| compound | symmetry | system | functional | remark | surface energy [J/m2] |
|---|---|---|---|---|---|
| TiNiGa | P-62m | (10-10) surface, 5.8 Å film | PBEsol | - | 2.44 |
| Y2PbTe4 | C2/m | (001) surface, 13.6 Å film | MACE-MPA-0 (machine-learned potential) | - | 0.59 |
| CoPt2 intermetallic | No. 139 | (110) facet, t_film = 5.7 Å | r2SCAN | - | 2.26 |
| Sr3Cu2Sn4 intermetallic | No. 12 | (110) facet, t_film = 8.5 Å | PET-MAD-S 1.6 (machine-learned potential) | - | 0.78 |
| LaRu2B2 (lanthanum ruthenium boride) | No. 70 | (010) facet, t_film = 4.5 Å | r2SCAN | - | 1.84 |
| SrO3 (strontium oxide) | No. 41 | (100) facet, t_film = 11.7 Å | mBEEF | doubtful: it includes the strain energy of another functional's geometry | 0.53 |
| U2CrN3 (uranium chromium nitride) | No. 71 | (010) facet, t_film = 5.5 Å | PBEsol | doubtful | 2.41 |
| Sc3Se2S2 | C2/m | (110) surface, 3.5 Å film | rev-vdW-DF2 | doubtful: it includes the strain energy of another functional's geometry | 0.92 |
| HfTiN2 (hafnium titanium nitride) | No. 194 | (11-20) facet, t_film = 4.6 Å | HSE12 | doubtful: it includes the strain energy of another functional's geometry | 2.78 |
| SrRuGe3 (strontium ruthenium germanide) | No. 107 | (100) facet, t_film = 8.9 Å | HSE06 | doubtful: it includes the strain energy of another functional's geometry | 0.94 |
| PS2Sc4Si(100) | No. 119 | t_film = 5.2 Å | HISS | doubtful: it includes the strain energy of another functional's geometry | 0.81 |
| BaMnWO6 | P312 | (11-20) surface, 10.2 Å film | PBEsol | - | 0.82 |